Calculated properties

[GLLB-SC] Zn8S2Se3Te3 (Pm), -4.5% (001) biaxial strain: calculated energy gap = 0.7 eV
[DFT (PBE)] Ge5SiN8 (I-4), under +4.5% shear between [100] and [001]: calculated energy gap = 1.8 eV
[DFT (PBEsol)] CrZn3As2Cl2 (Cmm2): calculated energy gap = 0.0 eV
[r2SCAN meta-GGA] YSc2Ga2N5 (Imm2), under uniaxial strain of -0.8% in the [001] direction: calculated energy gap = 1.3 eV